| crystal | symmetry | system | method | remark | result |
|---|---|---|---|---|---|
| tetragonal Zn2Ru2LaC | P4/mmm | - | GGA-PBEsol | - | mean density of states in a window of roughly ±0.4 eV centred on E_F 0.487 states/eV per atom |
| trigonal Al6Au3Sr2 | P31m | La_Sr, 1 in 6 | HSE12s | - | mean density of states in a window of roughly ±0.4 eV centred on E_F 0.353 states/eV per atom |
| rhombohedral CuAgBa2 | R3m | - | HSE | - | mean density of states in a window of roughly ±0.4 eV centred on E_F 0.636 states/eV per atom |
| monoclinic La4SbP2Se | P2/m | neutral O_i, 32-atom cell | vdW-DF3-opt2 | - | mean density of states in a window of roughly ±0.4 eV centred on E_F 0.220 states/eV per atom |
| monoclinic Zn8NbZr2Hf | Cm | - | r²SCAN | - | mean density of states in a window of roughly ±0.4 eV centred on E_F 0.860 states/eV per atom |
| Mn2CoSb | F-43m | - | r2SCAN+rVV10 | doubtful: the run may have ended in a false, metastable or unconverged electronic or spin state | mean density of states in a window of roughly ±0.4 eV centred on E_F 0.909 states/eV per atom; spin polarization P close to the Fermi level -66.90 %; maximum local spin moment 3.797 μ_B |
| A15 Cr3Rh | Pm-3n | Au substituting for Rh, 1 in 8 | r²SCAN | - | mean density of states in a window of roughly ±0.4 eV centred on E_F 1.322 states/eV per atom |
| tetragonal In2SbTe | P4/mmm | - | BEEF-vdW | - | mean density of states in a window of roughly ±0.4 eV centred on E_F 0.400 states/eV per atom |
| Mo9Pt2Ag | P2/m | Nb substituting for Mo (site 2 of 4), 1 in 18 | r2SCAN+rVV10+SOC | - | mean density of states in a window of roughly ±0.4 eV centred on E_F 0.775 states/eV per atom |
| trigonal WNbTe4 | P-3m1 | - | LDA | - | mean density of states in a window of roughly ±0.4 eV centred on E_F 0.486 states/eV per atom |
| Sr5Au2Sn5 | C2/m | - | r2SCAN+SOC | - | mean density of states in a window of roughly ±0.4 eV centred on E_F 0.497 states/eV per atom |
| tetragonal InIrCa2N | P4/mmm | Al_In, 1 in 6 | HISS | - | mean density of states in a window of roughly ±0.4 eV centred on E_F 0.356 states/eV per atom |
| D019 Ti3In | P63/mmc | W substituting for Ti, 1 in 18 | GGA-PBEsol | - | mean density of states in a window of roughly ±0.4 eV centred on E_F 1.207 states/eV per atom |
| rhombohedral Sb8Te3 | R-3m | Nb_Sb (site 2 of 4), 12.5% Nb | LDA | - | mean density of states in a window of roughly ±0.4 eV centred on E_F 0.518 states/eV per atom |
| trigonal Cu3Co2Zr3 | P31m | neutral Cu_Zr, 24-atom cell | GGA-PBEsol | - | mean density of states in a window of roughly ±0.4 eV centred on E_F 0.756 states/eV per atom |
| tetragonal Bi2Pd4Ba | P42/mnm | In_Bi, 1 in 8 | r²SCAN | - | mean density of states in a window of roughly ±0.4 eV centred on E_F 0.528 states/eV per atom |
| ε1-Cu3Ge | - | - | r2SCAN-L | - | mean density of states in a window of roughly ±0.4 eV centred on E_F 0.263 states/eV per atom |
| BaSr3Cu2O6 | C2 | - | LDA | - | mean density of states in a window of roughly ±0.4 eV centred on E_F 0.138 states/eV per atom |
| cubic InNb3 | Pm-3n | - | GGA-PBEsol | - | mean density of states in a window of roughly ±0.4 eV centred on E_F 1.314 states/eV per atom |
| tetragonal Ga4Ti2Ca | I4/mmm | neutral V_Ti, 28-atom cell | SOGGA | - | mean density of states in a window of roughly ±0.4 eV centred on E_F 0.811 states/eV per atom |
| tetragonal Pt3CoFe2 | P4/mmm | Ni_Fe (site 2 of 2), 25% Ni | WC | - | mean density of states in a window of roughly ±0.4 eV centred on E_F 1.101 states/eV per atom; spin polarization P close to the Fermi level -40.00 %; net spin magnetic moment per cell 14.94 μ_B; maximum local spin moment 2.937 μ_B |
| cubic CsTe2O6 | Fd-3m | neutral Cs_i, 36-atom cell | HSE | - | mean density of states in a window of roughly ±0.4 eV centred on E_F 0.086 states/eV per atom |
| orthorhombic GaCu4Y | Cmmm | Zn_Ga, 1 in 6 | HSEsol | - | mean density of states in a window of roughly ±0.4 eV centred on E_F 0.378 states/eV per atom |
| tetragonal AuPd2La5 | I4/mcm | - | mBEEF | - | mean density of states in a window of roughly ±0.4 eV centred on E_F 1.070 states/eV per atom |